First-principles data

Crystal  Case  Method  Remark  Result
Rb atom dissolved interstitially in amorphous Al2O3  in the +1 charge state, mean over the most stable site of each cell  r2SCAN  a learned potential made the glass  net Bader charge of Rb 0.82 e; total magnetic moment 0 μ_B
Rb atom dissolved interstitially in amorphous InGaZnO4  q = +1, cell-to-cell mean  r2SCAN  a learned potential made the glass  Bader atomic charge of Rb at the migration starting point 0.83 e; total magnetisation at the starting point of the migration path 0 μ_B; nearest-neighbour distance of Rb in the initial state of migration 2.58 angstrom; lattice strain energy of the amorphous network before the migration jump 1.09 eV